formula & space group & case & theory & remark & result \\
\hline
yttrium sesquioxide (Y$_2$O$_3$) & - & (100) thin film, about 11 Å thick, with S for the outermost O & GGA-PBEsol & - & conduction band minimum below the vacuum level 3.19 eV \\
trigonal C$_3$GeSi$_2$ & P3m1 & neutral vacancy on the carbon sublattice ($\mathrm{V_{C}}$) (next to 1 Ge and 3 Si), 24-atom cell, from the pure elements & GGA-PBE & - & E$_{form}$ 3.54 eV \\
tetragonal barium strontium zirconium oxide BaSrZr$_2$O$_6$ & I-42m & (100) facet, 8.7 Å film & rigid-ion Morse (force field) & - & E$_{surf}$ 1.95 J m-2 \\
monoclinic magnesium cadmium zinc oxide MgCdZn$_2$O$_4$ & Cm & (010) facet, 8.4 Å film & GGA-PBE & - & E$_{surf}$ 0.86 J m-2 \\
monoclinic As$_3$Ga$_6$P$_2$Sb & Cm & - & r²SCAN & doubtful: it includes the strain energy of another functional's geometry & ΔH$_f$ -0.40 eV per atom \\
InGa2AlAs4 & Cm & - & r²SCAN & - & crystallographic density D$_x$ 4.992 g cm⁻³; avg. NN distance r$_{NN}$ 2.476 angstrom; a 15.18 angstrom; b-axis length 4.069 angstrom; lattice parameter c 7.068 angstrom; angle β between the conventional lattice vectors a and c 117.7 degrees \\
hexagonal intermetallic NiPt & P-6m2 & (11-20) facet, 6.7 Å film & r²SCAN & - & vacuum work function 4.84 eV \\
intermetallic NaGa$_4$ & - & (100) thin film, about 8 Å thick, with Si for the outermost Ga & optB88-vdW & doubtful & average DOS within approximately ±0.2 eV of the Fermi level 0.302 states/eV per atom \\
trigonal S$_2$Se$_2$TaW & P3m1 & iodine-for-selenium substitution ($\mathrm{I_{Se}}$) (next to 3 W), 1 in 8 & rVV10 & - & substitutional energy 1.05 eV \\
orthorhombic Pb$_3$Se$_2$Te & Immm & (100) facet, 6.7 Å film & LAK & doubtful: it includes the strain energy of another functional's geometry & E$_{surf}$ 0.48 J m-2 \\
orthorhombic calcium manganese oxide (CaMnO$_3$) & Pnma & (100) facet, 5.3 Å film & GGA-PBEsol & not the ground state & conduction band minimum below the vacuum level 4.30 eV \\
hexagonal tantalum iron cobalt sulfide Ta$_9$FeCoS$_6$ & P-6 & - & GGA-PBE & doubtful & crystallographic density D$_x$ 10.47 g cm⁻³; avg. NN distance r$_{NN}$ 2.466 angstrom; a 10.32 angstrom; lattice parameter c 3.326 angstrom; mean Co–neighbor distance (6 nearest neighbors) 2.483 angstrom; mean Fe–neighbor distance (6 nearest neighbors) 2.482 angstrom \\
tetragonal calcium manganese silicide CaMnSi & P4/nmm & (100) facet, 3.9 Å film & LDA & - & average DOS within approximately ±0.2 eV of the Fermi level 0.928 states/eV per atom; spin polarization near E$_F$ -21.69 %; largest local magnetic moment (spin contribution) 3.521 μ_B \\
monoclinic scandium indium oxide ScInO$_3$ & C2/m & - & CHGNet 0.3.0+D3(BJ) (machine-learned potential) & - & V/N 12.8 Å³/atom \\
tetragonal FeZr$_2$ & - & (101) facet, 8.3 Å film & r²SCAN & - & E$_{surf}$ 1.93 J m-2 \\
Ru2PtNi & P3m1 & - & GGA-PBEsol & - & bulk elastic modulus 294 GPa \\
D019 Fe$_3$Sn & P6$_3$/mmc & zinc-for-tin substitution ($\mathrm{Zn_{Sn}}$), 16.7% Zn & GGA-PBEsol & - & average DOS within approximately ±0.4 eV of the Fermi level 0.737 states/eV per atom; spin polarization near E$_F$ -26.05 %; net spin magnetic moment per cell 40.97 μ_B; largest local magnetic moment (spin contribution) 2.335 μ_B \\
WC-type niobium(III) nitride & - & (11-20) facet, 8.8 Å film & GGA-PBE & doubtful: it includes the strain energy of another functional's geometry & E$_{surf}$ 2.90 J m-2 \\
rhombohedral Li$_2$NbO$_6$Sb & R-3 & neutral vacancy on the oxygen sublattice ($\mathrm{V_{O}}$), 40-atom cell & GGA-PBE & doubtful: the cells may differ in a second way, such as a distortion that only some of them made, so their differences needn't come from the stated change & average outward breathing displacement of the defect's nearest neighbours 0.052 angstrom; maximum host-atom displacement 1.026 angstrom \\
trigonal HfSSe & P3m1 & freestanding sheet, 1 layer & r²SCAN & - & electron effective mass m* 0.38 mₑ \\
tungsten(IV) telluride (WTe$_2$) & - & antimony-for-tungsten substitution ($\mathrm{Sb_{W}}$) in a sheet, 1 in 12 & LDA & - & largest local magnetic moment (spin contribution) 0.077 μ_B \\
rhombohedral BrClTl$_2$ & R-3m & (11-20) facet, 9.1 Å film & HSE06 & - & conduction band minimum below the vacuum level 2.27 eV \\
orthorhombic CHf$_2$Si & Pmn2$_1$ & (100) facet, 6.4 Å film & GGA-PBEsol & - & E$_{surf}$ 2.32 J m-2 \\
Sn3SeTe2 & P-3m1 & (10-10) surface, 11.4 Å film & GGA-PBEsol & - & valence band maximum below the vacuum level 4.35 eV \\